First-principles data

[N12-SX] La2ScZn (P4mm, no. 99): theoretical band gap = 0.0 eV
[HSE12s] SrPdNiGa5 (Imm2), (010) surface, 7.1 Å film: theoretical band gap = 0.0 eV
[HSE06] strontium pyrotantalate (Sr2Ta2O7) (C2/m, no. 12), (110) surface, thickness t = 5.6 Å: theoretical band gap = 5.3 eV [experiment: bulk Sr2Ta2O7 (Cmcm): band gap = 4.6 eV (powder)]
[r²SCAN] KTaO3 (R-3): theoretical band gap = 5.1 eV [experiment: KTaO3 (perovskite): band gap = 3.5 eV (indirect)]